Calculated properties

When orthorhombic Zr$_3$Co$_2$Cu (Cmmm) is calculated with EAM (force field), the polycrystalline shear modulus in the Voigt-Reuss-Hill approximation is 43.03 GPa, the modulus of elasticity (Hill average) is 116.0 GPa, the Poisson's ratio ν$_H$ in the Hill approximation is 0.347, the aggregate compressional wave velocity V$_P$ is 4.853 km s⁻¹, the S-wave velocity of the polycrystalline material is 2.347 km s⁻¹ and the θ$_D$ from elastic constants is 310.9 K.

When monoclinic RePd$_6$Au$_2$ (C2/m) is calculated with MACE-MPA-0 (machine-learned potential), the polycrystalline shear modulus in the Voigt-Reuss-Hill approximation is 61.49 GPa, the modulus of elasticity (Hill average) is 165.3 GPa, the Poisson's ratio ν$_H$ in the Hill approximation is 0.344, the aggregate compressional wave velocity V$_P$ is 4.262 km s⁻¹, the S-wave velocity of the polycrystalline material is 2.079 km s⁻¹ and the θ$_D$ from elastic constants is 277.1 K.